monoclinic CrTiVS4 [Cm] by DFT-r2SCAN → electric field gradient Vzz at Cr -1.24 ×10²¹ V/m², ηQ(Cr) 0.96, magnitude of CQ(Cr) 4.50 MHz, highest-frequency Cr NQR line 2.57 MHz, electric field gradient Vzz at Ti -4.90 ×10²¹ V/m², ηQ(Ti) 0.11
monoclinic BaPd3Te2 [C2/m] by DFT-r2SCAN → average net Bader charge per Ba atom 1.35 e, average net Bader charge per Pd atom -0.22 e, average net Bader charge per Te atom -0.35 e
CsRb2SrBr5 [Immm] by DFT-HSE06 → calculated band gap 5.0 eV
hexagonal In6GaBi4 [P-6m2] by r²SCAN+rVV10 → atomic volume 29 Å³/atom
monoclinic Li3Pu2ZrS6 [C2/m] by DFT-r2SCAN → net magnetization 0.9 μB/atom
orthorhombic Mg3Pd [Cmcm] by DFT-r2SCAN → Pd 4d electron count per atom (filled states) 9.7, barycentre of the filled part of the Pd 4d band referenced to the Fermi energy -3.38 eV
orthorhombic Ba6BiSe4 [Cmcm] by r²SCAN+rVV10 → average net Bader charge per Ba atom 1.31 e, average net Bader charge per Bi atom -1.87 e, average net Bader charge per Se atom -1.46 e
orthorhombic CaLaAuTe3 [Cmcm] by r²SCAN+rVV10 shifted to the HSE06 gap → long-wavelength limit of the optical refractive index n∞ 3.07, ε_inf 9.43, 589 nm refractive index 3.70, birefringence in the long-wavelength limit 0.091, birefringence at 589 nm 0.088, direct absorption onset at α = 1 μm⁻¹ 1.70 eV
TlNbV2O8 [Pnma] by r²SCAN shifted to the HSE06 gap → a-axis refractive index at 589 nm 2.27, nb(589 nm) 2.27, n (E ∥ c, λ = 589 nm) 2.29
NdScSi [I4/mmm] by DFT-r2SCAN → imaginary part of the dielectric constant due to interband transitions at 3 eV 11, imaginary part of the dielectric constant due to interband transitions at 5 eV 9.0
tetragonal Sr2Zn3Ga4Sn [P-4m2] by DFT-r2SCAN → atomic volume 21 Å³/atom
orthorhombic TiW3B4 [Pmm2] by DFT-r2SCAN → ratio of absorption cross-section to particle volume for a small sphere suspended in water at wavelengths of 400 to 700 nm 14 μm²/μm³, ratio of absorption cross-section to particle volume for a small sphere suspended in water at wavelengths of 700 to 1350 nm 4.6 μm²/μm³
orthorhombic La2RhIrAl4 [Amm2] by DFT-r2SCAN → average net Bader charge per La atom 1.39 e, average net Bader charge per Rh atom -3.36 e, average net Bader charge per Ir atom -4.03 e, average net Bader charge per Al atom 1.15 e
hexagonal Sc3Zr3RhTe2 [P-62m] by DFT-r2SCAN → calculated band gap with SOC 0.00 eV
CrAu6Al2 [Fmmm] by DFT-r2SCAN → ħω_p 4.83 eV, Fermi-surface rms average of vF 7.81 ×10⁵ m/s, product of resistivity and mean free path 17.3 ×10⁻¹⁶ Ω m², smallest principal plasma frequency 3.49 eV, maximum plasma energy ħω_p 6.11 eV, best-axis ρλ 11.4 ×10⁻¹⁶ Ω m²
orthorhombic Sc4CBiSb [Cmcm] by DFT-r2SCAN → resistivity × MFP, worst axis 33.0 ×10⁻¹⁶ Ω m², transport spin polarization 19 %